Calculated properties

Within PBEsol on HSE06 geometries, the complex formed by a gallium vacancy and a scandium substitutional on gallium in GaN (charge state -1, S = 1, approximately Cs symmetry) is found to have a total spin population on the Ga atoms of 0.01 electrons, a total spin population on the N atoms of 1.98 electrons and a total spin population on the Sc atoms of 0.01 electrons.